Simulation summary

| compound | system | theory | remark | change in work of separation per antisite atom from the Rice–Wang model, antisite on the TiN fracture surface, negative for embrittlement [eV] | ΔW_sep, antisite on the TiN fracture surface, per unit area [J/m2] |
|---|---|---|---|---|---|
| Si substituting for Co at the coincidence interface of B20 CoSi(001) with Ti-terminated TiN(111) | one antisite atom per 1.15 nm², matched at 6:15 surface cells, rotated by 0°, TiN strained by 1.5% and -2.4% | DFT-r2SCAN | this method missed its lab check; an idealized interface, with no sites tried inside the TiN; r2SCAN probably overstates its magnetism; the host has moments that may be an artifact; the interface was relaxed in a higher electronic state; the conductor would break within itself first | -0.61 | -0.08 |